With PBEsol, we obtain for interstitial chlorine atom at the 1/2⟨111⟩ screw dislocation in tantalum metal (Ta) (Im-3m, no. 229) (Burgers vector b = 1/2⟨111⟩, ξ = ⟨111⟩, linear defect density of 1 per 8.5 Å) a Cl nearest-neighbour distance at the dislocation core of 2.35 angstrom, a Löwdin atomic charge of Cl at the dislocation core of 0.51 e, a distance of the lowest-energy site from the dislocation core centre of 1.3 angstrom and an excess Voronoi volume of its most stable site in the clean dislocation core of 1.8 %.